Computed values

Calculations on polar orthorhombic (Pca21) ZrO2 with Tm on 6.25% of the cation sites and compensating vacancies on 1.56% of the O sites (stress-free, one quasi-random Zr30Tm2O63 cell, lowest unconstrained path found for polarization reversal in 32 formula units) with DFT-r2SCAN (remark: not checked against measurements) yield a polarization switching barrier of 27.3 meV per formula unit. With DFT-r2SCAN, we obtain for an O atom (bonded to 2 Ga and 1 Zn; 3.00 Å from the defect) at an O vacancy (charge +2; the missing O was bonded to 1 Ga and 2 Zn; nearest metals Zn at 2.1 Å, Zn at 2.1 Å, Ga at 2.5 Å, Zn at 2.9 Å and Zn at 3.3 Å) in non-crystalline Ga-Zn oxide of metal composition Ga:Zn = 1:2 (remark: not checked against measurements; a learned potential made the glass; includes a lasting rearrangement of the glass; without the cell's charged background, about 0.2 eV higher per unit of positive charge; with the core hole its sign may differ) an initial-state O 1s core-level shift (CLS) from the mean O binding energy in the defect-free film of 0.36 eV and a change in the atom's initial-state O 1s binding energy on introducing the defect of 0.14 eV. With DFT-PBEsol, we obtain for Zn migration by the interstitial mechanism in wurtzite BeO (space group P63mc) (path: the lowest for long-range travel within one plane, charge +2) (remark: not checked against measurements) a minimum eigenvalue of ΔPij = Pij(saddle) − ⟨Pij(ground state)⟩, averaged over orientations, P being the elastic dipole tensor (positive for expansion) of -0.8 eV, an intermediate principal value of the saddle-point elastic dipole tensor relative to the orientation-averaged ground state (positive = expansive) of 0.7 eV and a largest principal value of the saddle-point elastic dipole tensor relative to the orientationally averaged ground-state dipole tensor (positive for lattice expansion) of 3.8 eV. Calculations on EtOH adsorbed on GaN(0001), with H on three in four of the top Ga atoms (adsorbed as the whole molecule, 0.95 per square nanometre) with r2SCAN+rVV10 (remark: the slab has an unscreened polarization field) yield a q_ads (Bader, net) of 0.04 e and an adsorption-induced vacuum level shift of -0.99 eV. With HSE06 ΔSCF on r2SCAN+rVV10 geometries, we obtain for a surface Al atom (bonded to F and 4 O, and to Cl of the adsorbate; 1.9 Å below the adsorbate-free surface's top heavy atom) beside intact adsorbed Cl2 on amorphous Al₂O₃ with a surface fluorine density of 7.2 nm⁻² (coverage 0.90 × 10¹⁴ cm⁻²) (remark: its lab check passed, but had no case like this; one small patch, and a learned potential made the glass; the surface is metastable, as it has a lower form; its calibration, in a metal, may not carry over) a BE(Al 2p3/2) relative to E_vac of the surface prior to adsorption (single-line experimental calibration) of 81.95 eV. With rev-vdW-DF2, we obtain for the reaction Ni(tmeda)Cl* + AlH(CH3)2Cl* → NiH(tmeda)Cl* + Al(CH3)2Cl* on Al-terminated NiAl(100) (tmeda: tetramethylethylenediamine) (remark: this method puts whole depositions too far uphill; a bond is so stretched that an adsorbate may be little more than its pieces) a ΔE_rxn (species adsorbed separately) of -0.19 eV. Calculations on the scandium–carbon complex (Sc_Hf–C_O) in hafnia (space group Pca2₁) (charge +3, at a 3-fold site of O, C1 symmetry, local vibrational mode: the 3rd highest of 3) with DFT-r2SCAN (remark: its lab check passed, but had no case like this; may lie within the host's longitudinal optical band) yield a ν_harm of 823 cm^-1 and a harmonic LVM frequency (defect carbon as ¹³C instead of ¹²C) of 818 cm^-1. Calculations on a vanadium-on-titanium substitution in antiferrodistortive STO (charge 0, spin 1/2, about C1 symmetry, nucleus: V with 6 O at 1.75 to 2.02 Å, part of the defect and with the most spin) with r2SCAN on HSE06 geometries (remark: transition-metal guests' couplings missed their lab check; some of the distortion may be the host's own; the orbital term is left out, and may be large) yield an isotropic part of the ⁵¹V A tensor of -93.1 MHz and an axial anisotropy (A∥ − A_iso)/2 of the ⁵¹V hyperfine tensor of -92.7 MHz. With ωB97M-V//ωB97X-D3(BJ), we obtain for Cl atom loss from gaseous PCl₂(NiPr₂) to form PCl(NiPr₂) (remark: not checked against measurements) a bond strength (BDE, 0 K) of 3.58 eV. Calculations on one Ru adatom on the Cu(110) surface biaxially compressed by 1.5% with transition-state theory on r2SCAN+rVV10 (remark: not checked against measurements; the prefactor is assumed, and may be tenfold off) yield an exchange frequency per pathway with a surface atom at 25 °C of 8.5e+06 s⁻¹, an exchange frequency per pathway with a surface atom at 100 °C of 1.2e+08 s⁻¹, an exchange frequency per pathway with a surface atom at 250 °C of 2.6e+09 s⁻¹ and an exchange frequency per pathway with a surface atom at 400 °C of 1.4e+10 s⁻¹. Calculations on Hf on Si's site near the interface of Hf0.5Zr0.5O2/SiO2 on Si(001) (0.8 Å into the amorphous SiO2 from interface 2, the first interface of SiO2 with Hf0.5Zr0.5O2, at a site bonded to 4 O, Fermi level at the VBM of Si, against hcp Hf and Si) with HISS (remark: one site in one model; not converged with the cell's size; a hybrid's energy for a metal is a doubtful reference; not checked against measurements) yield a formation energy, charge state 0 of -2.31 eV. With rev-vdW-DF2, we obtain for an ordered monolayer of the thiol C6H6S (R-SH → RS* + H*, R = phenyl, H* on a surface anion) on bare SnO₂(110) in the rutile structure (packing density 3.11 molecules/nm², 2 per supercell) (remark: sensitive to the slab's thickness) a mean molecule–substrate bond count of 1 per molecule and a mean d(S_mol–Sn_surf) of 2.53 angstrom. Calculations on the V_C–S complex in dimolybdenum carbide (space group Pbcn) with DFT-r2SCAN (remark: not checked against measurements; the lowest interstitial has a host atom off its site, which may take a high barrier to reach; in the undisturbed crystal it would dissolve less, bind to vacancies more strongly and perhaps move faster) yield a log10 of the vacancy concentration per host atom required to trap 50% of the S at 100 °C of -27.6, a log10 of the vacancy concentration per host atom required to trap 50% of the S at 400 °C of -15.2 and a log10 of the vacancy concentration per host atom required to trap 50% of the S at 800 °C of -9.4. With r2SCAN on HSE06 geometries, we obtain for the nitrogen–nitrogen complex (N_O–N_O) in hexagonal lanthana (charge -1, spin 1/2, on the O site with 6 La at a mean 2.73 Å and the O site with 4 La at a mean 2.39 Å, about Cs symmetry, nucleus: N with 4 La at 2.34 to 2.39 Å, part of the defect, 3.12 Å from the atom with the most spin) (remark: this charge is never the stable one) a CQ(¹⁴N) of 0.82 MHz and a net unpaired spin inside the atomic Voronoi polyhedron of 0.069 electrons. With LAK on r2SCAN geometries, we obtain for an O atom (bonded to 3 Ga; 3.05 Å from the defect) at interstitial H (charge -1; as a hydroxyl; nearest metals Ga at 2.3 Å, Ga at 2.5 Å, Ga at 2.6 Å, Ga at 2.7 Å and Ga at 2.7 Å) in amorphous In-Ga oxide (In:Ga = 1:5) (remark: such values missed their lab check; a learned potential made the glass; metals trap two of the electrons, and in HSE06 such forms are almost never as stable as charge +1; includes a lasting rearrangement of the glass) a nuclear quadrupole coupling constant C_Q of ¹⁷O of 5.89 MHz. With r2SCAN+rVV10, we obtain for perovskite BaZrO₃ with 1 Al_Zr and 1 Nb_Zr substitutions in 8 formula units (lowest arrangement found, stress-free, space group Pm-3m, pseudocubic axes a ≤ b ≤ c) (remark: this method missed its lab check) a soft TO mode frequency for E ∥ a of 97 cm^-1, a soft-mode frequency ωs in the b direction of 97 cm^-1, a soft-mode frequency along the c axis of 97 cm^-1, a soft-mode fraction of the ionic dielectric constant along a of 0.45, a relative contribution of the soft mode to the lattice dielectric constant along b of 0.45 and a relative contribution of the soft mode to the lattice dielectric constant along c of 0.45.